{"compound": "BiIn4Sb3", "space_group": "I4mm", "system": "P = 2 GPa", "method": "DFT-LDA", "density of states within about 0.2 eV of the Fermi energy [states/eV per atom]": 0.297}
{"compound": "CN3Zr4", "space_group": "Pmmm", "method": "PET-OMat-S (machine-learned potential)", "remark": "without LO-TO splitting", "highest optical phonon frequency at Γ [1/cm]": 565}
{"compound": "δ-NW", "system": "strained +1.5% in shear between [0001] and [1-100]", "method": "r²SCAN", "minimum optical phonon frequency ω_min at the Γ point (imaginary modes negative) [1/cm]": 452.3}
{"compound": "AlO3Ti", "space_group": "R-3", "system": "under biaxial strain of +1% in the (0001) plane, other dimensions fixed", "method": "MACE-MPA-0 (machine-learned potential)", "minimum optical phonon frequency ω_min at the Γ point (imaginary modes negative) [1/cm]": 161.7}
{"compound": "GaAl3N3P", "space_group": "Amm2", "system": "at 5 GPa", "method": "HSE", "calculated E_g (direct) [eV]": 0.372}
{"compound": "CdCo6In2Sc3", "space_group": "C2/m", "method": "HSE", "calculated bandgap [eV]": 0.0}
{"compound": "Ge2Si", "space_group": "P3m1", "method": "HSEsol", "calculated E_g (direct) [eV]": 1.429}
{"compound": "Mg6OSe5", "space_group": "P31m", "method": "BLYP", "heat of formation [eV/atom]": -1.7}